Calculated properties

| Formula | System | Functional | Remark | CBM depth below vacuum [eV] |
|---|---|---|---|---|
| Sc2Se2Te | sheet | DFT-r2SCAN | - | 4.84 |
| ordered Sn0.25Ge0.75Se | two-dimensional crystal, in-plane strain: +1.6%, biaxial | HSE06@PBE | doubtful | 3.21 |
| GeSb2SeTe3 | two-dimensional crystal, uniaxial strain εxx = +0.5%, x ∥ shortest lattice vector | DFT-PBE | doubtful | 4.72 |
| InS | two-dimensional crystal, uniaxial strain of +3.2% in the sheet plane, transverse to the shortest primitive vector | HSE06+D3(BJ)-ATM | - | 4.29 |
| P | two-dimensional crystal, in-plane strain: +0.8%, biaxial | vdW-DF-C09 | - | 4.23 |
| GeSnSe4 | sheet, on the lattice of HfSnSe4 | PW91 | - | 5.69 |
| GeSe | two-dimensional crystal, uniaxial strain of +0.8% in the sheet plane, transverse to the shortest primitive vector | LAK | doubtful | 3.65 |
| SnGePCl | two-dimensional crystal | rev-vdW-DF2 | - | 4.67 |
| GeGaSbTe4 | two-dimensional crystal, in-plane strain: +1.2%, biaxial | DFT-PBEsol | doubtful | 4.37 |
| ordered InTe0.5Se0.5 | two-dimensional crystal | DFT-r2SCAN | doubtful | 4.09 |
| Ga4N3Cl3 | two-dimensional crystal, uniaxial strain εxx = -1%, x ∥ shortest lattice vector | DFT (LDA) | doubtful | 4.45 |
| BiKCl4 | two-dimensional crystal | DFT-r2SCAN | - | 4.58 |
| GaTlTe2 | two-dimensional crystal, uniaxial strain of -1.5% in the sheet plane, transverse to the shortest primitive vector | revPBE | doubtful | 3.90 |
| TiZrSeS3O2 | two-dimensional crystal | DFT-HSE06 | doubtful | 4.15 |
| ReWNbS6 | two-dimensional crystal | HSE06@PBE | - | 4.14 |
| Zn2NI | sheet | LAK | doubtful | 3.65 |
| CuF2 | two-dimensional crystal | DFT-PBEsol | - | 6.83 |
| In4TeSSe2 | sheet | PBE+D3(BJ) | doubtful | 4.24 |
| CrOBr | two-dimensional crystal, in-plane strain: +1.5%, biaxial | optB86b-vdW | - | 4.87 |
| Hf2Ti2S4TeSe3 | sheet | rSCAN | doubtful | 5.49 |
| BiSb3S6 | two-dimensional crystal, uniaxial strain of +2% in the sheet plane, transverse to the shortest primitive vector | PBE0@PBE | doubtful | 3.27 |
| Sn2PtS6 | two-dimensional crystal | revTPSS | - | 4.83 |
| Ge2SbScSe5 | two-dimensional crystal, in-plane strain: +2%, biaxial | DFT-PBE | doubtful | 4.36 |
| Sn2ZrHfS8 | two-dimensional crystal | DFT-r2SCAN | - | 5.28 |